DFT results

When rhombohedral Sb(01-15) on an orthorhombic Sr2Si(001) substrate is calculated with r²SCAN+rVV10 with HSE06 band edges (remark: this method failed a lab check: a barrier's change between two metals on one substrate), the electron injection barrier is 0.38 eV and the hole injection barrier is 0.41 eV.
We ran r²SCAN+rVV10 with HSE06 band edges on P63/mmc V2AlC(0001) on P4mm PbTiO3(100) (remark: this method failed a lab check: a barrier's change between two metals on one substrate) and found that its electron injection barrier is 0.18 eV and its hole injection barrier is 2.67 eV.
We ran r²SCAN+rVV10 with HSE06 band edges on Fm-3m VH2(110) on P4/nmm BaHfN2(001) (remark: this method failed a lab check: a barrier's change between two metals on one substrate) and found that its electron injection barrier is 0.18 eV and its hole injection barrier is 1.96 eV.
When the Ti(11-20)–GaSe monolayer interface is calculated with r²SCAN+rVV10 with HSE06 band edges (remark: the sheet didn't stay whole; this method failed a lab check: a barrier's change between two contacts, against spectra), the electron injection barrier is 1.66 eV and the hole injection barrier is 1.328 eV.
When the Ru(0001)–olivine-structured BeAl2O4(100) interface is calculated with r²SCAN+rVV10 with HSE06 band edges, the electron injection barrier is 5.11 eV.
When the Ti2Pd/AlP(110) interface is calculated with r²SCAN with HSE06 band edges (remark: this method failed its lab check), the electron injection barrier is 0.45 eV and the hole injection barrier is 1.81 eV.
We ran r²SCAN+rVV10 with HSE06 band edges on cubic ScPd3(110) on a hexagonal CaTa4O11(11-20) substrate (remark: this method failed a lab check: a barrier's change between two metals on one substrate) and found that its electron injection barrier is 0.70 eV and its hole injection barrier is 4.25 eV.
We ran r²SCAN+rVV10 with HSE06 band edges on Fm-3m TaC(100) on R-3m CdCN2(11-20) (remark: this method failed a lab check: a barrier's change between two metals on one substrate) and found that its electron injection barrier is 1.46 eV and its hole injection barrier is 2.13 eV.
We ran r²SCAN+rVV10 with HSE06 band edges on the NiTe2–MoSSe monolayer (S side down) interface (remark: this method failed a lab check: a barrier's change between two contacts, against spectra) and found that its electron injection barrier is 0.396 eV and its hole injection barrier is 1.551 eV.
When the Rh2P/InAs(001) interface is calculated with r²SCAN with HSE06 band edges (remark: this method failed its lab check), the electron injection barrier is -0.39 eV and the hole injection barrier is 0.64 eV.